Computed values

1. Sr₂RuGa intermetallic [R3m]: DFT (PBEsol) ΔE_f -0.16 eV atom⁻¹
2. Nb2TaW6 [C2/m]: r2SCAN-L (remark: doubtful: it includes the strain energy of another functional's geometry) ΔE_f -0.07 eV atom⁻¹
3. Hf₂TaSe₆ (hafnium tantalum selenide) [R3̄]: PET-OMAD-S (machine-learned potential) (remark: doubtful: it includes the strain energy of another functional's geometry) ΔE_f -1.13 eV atom⁻¹
4. Ti₂MnPd₃Cd₂ intermetallic [Fmmm]: PET-OMat-S (machine-learned potential) ΔE_f -0.24 eV atom⁻¹
5. HfPt3Pd4 [Immm]: HSE06 hybrid DFT (remark: doubtful: it includes the strain energy of another functional's geometry) ΔE_f -0.67 eV atom⁻¹
6. V₃SbRh₁₂ [Im3̄m]: OFR2 (remark: doubtful: it includes the strain energy of another functional's geometry) ΔE_f -0.35 eV atom⁻¹
7. Au₄In₃Sb (gold indium antimonide) [Pmm2]: r2SCAN+SOC (remark: doubtful: it includes the strain energy of another functional's geometry) ΔE_f -0.19 eV atom⁻¹
8. CdHg2S3 [Cmc21]: HSE06 hybrid DFT ΔE_f -0.43 eV atom⁻¹
9. Hf₃PTe₃ [P2₁/m]: HSE06 hybrid DFT (remark: doubtful: it includes the strain energy of another functional's geometry) ΔE_f -1.09 eV atom⁻¹
10. TaMoRu₂Ni₂Si₆ [Cm]: MACE-MPA-0 (machine-learned potential) ΔE_f -0.26 eV atom⁻¹
11. Fe₂CoPd₃ intermetallic [P4/mmm]: PET-OMat-S (machine-learned potential) ΔE_f -0.02 eV atom⁻¹
12. LaYRuCu intermetallic [F4̄3m]: vdW-DF3-opt1 (remark: doubtful: it includes the strain energy of another functional's geometry) ΔE_f -0.22 eV atom⁻¹